Simulation summary

Ti₂HfBa₃O₉ (Amm2); r2SCAN; computed minimum direct band gap 3.323 eV
SnSiSSe3, sheet; r2SCAN; computed minimum direct band gap 0.937 eV